We ran harmonic transition-state theory on rev-vdW-DF2 on the reaction Mo(acac)* → Mo* + acac* on Mo(111) (acac: acetylacetonate) (remark: this method missed its lab check on barriers; the barrier may be too low, as DFT didn't follow the whole path; an earlier saddle may be higher; the saddle is mainly another motion than the bond's breaking) and found that its log10 k_f(200 °C) in s⁻¹ is 3.4, its log10 k_f(300 °C) in s⁻¹ is 5.1, its log10 k_f(400 °C) in s⁻¹ is 6.3 and its log10 of the reverse reaction rate per site in s⁻¹ at unit coverages and 300 °C is 4.2.
When a ruthenium substitutional on germanium in α-quartz GeO2 [P3_121, no. 152] is calculated with HSE, the spectral width of the emission at T = 300 K (e⁻ capture, initial q = +1) is 0.74 eV.
We ran ωB97M-V//PBE0-D3(BJ) on the gas-phase reaction W(NtBu)2Cl2 → W(NtBu)2Cl + Cl and found that its bond dissociation energy at 298 K (as an enthalpy) is 434.8 kJ mol⁻¹, its Gibbs free energy of reaction at 298 K and 1 bar is 388 kJ mol⁻¹, its Gibbs free energy of reaction at 500 K and 1 bar is 356 kJ mol⁻¹ and its Gibbs free energy of reaction at 700 K and 1 bar is 324 kJ mol⁻¹.
We ran B2GP-PLYP-D3(BJ)//ωB97X-D3(BJ) on the gas-phase electron-impact dissociative ionization e + CFI3 → CI3⁺ + F + 2e (remark: this method's mean absolute error is over its lab check's limit) and found that its thermochemical threshold at 0 K is 11.47 eV.
When a surface O atom (bonded to Si, and to In of the adsorbate; 0.1 Å above the adsorbate-free surface's top heavy atom; one of 2 alike) beside reacted In(NMe2)3 (turned into C6H20InN3 (with H2 from the slab, on O)) on (101) surface of α-cristobalite SiO2 with a single-silanol density of 4.9 nm⁻² (θ = 0.61 nm⁻²) is calculated with PBEsol ΔSCF on r²SCAN+rVV10 geometries (remark: its lab check passed, but had no case like this; other products may be lower), the O 1s binding energy (referenced to the vacuum level of the adsorbate-free surface, calibrated to one measured line) is 536.08 eV and the O 1s CLS relative to the substrate component is -1.87 eV.
We ran PBE0-D3(BJ)//ωB97X-D3(BJ) on the gas-phase dissociative ionization e⁻ + Hf(NMe2)3(OiPr) → Hf(NMe2)3⁺ + OiPr + 2 e⁻ (remark: not checked against measurements) and found that its thermochemical threshold at 0 K is 10.40 eV.
We ran r²SCAN on HSE06 geometries on a germanium substitutional on hafnium in HfZrO4 [Pc, no. 7] (polar orthorhombic phase, Hf and Zr in alternate (001) planes, charge +1, spin 1/2, about C1 symmetry, nucleus: O with 1 Ge at 1.98 Å, 1 Hf at 2.09 Å and 1 Zr at 2.24 Å, 2.32 Å from the atom with the most spin) and found that its ¹⁷O C_Q is -3.73 MHz and its local spin population from Voronoi analysis is 0.278 electrons.
When an O atom (bonded to 3 Hf at 2.02 to 2.11 Å; 2.3 Å from the defect's centre; 1.2 Å into the amorphous HfO2 from the interface) at interstitial H (charge -1; 3.0 Å into the amorphous HfO2 from the interface) in a stack of amorphous HfO2 on amorphous SiO2 is calculated with PBEsol ΔSCF on HSE06 geometries (remark: atoms' shifts narrowly missed their lab check; one small model of the interface), the change in the same atom's O 1s binding energy on introducing the defect is -0.54 eV, the initial-state O 1s binding energy shift relative to the same atom in the defect-free structure is -0.47 eV and the final-state component of the O 1s CLS vs. the same atom in the defect-free cell is -0.07 eV.